Computed values

## CsCl-type ZrZn
LDA+SOC results
formation energy: -0.3 eV/atom

## orthorhombic ScZnGaAl (space group Pmmm, no. 47)
LDA results
formation energy: -0.5 eV/atom